DFT results

r2SCAN+U run on Fe4O9Ti2 (Cc) finished: density = 4.92 g/cc, formation energy with respect to competing phases = 27 meV atom⁻¹
LDA run on rocksalt hafnium nitride (Fm-3m) finished: density = 14.34 g/cc, formation energy with respect to competing phases = 16 meV atom⁻¹, Fermi-level density of states = 0.29 per eV per atom [expt.: density = 13.7 g/cm³]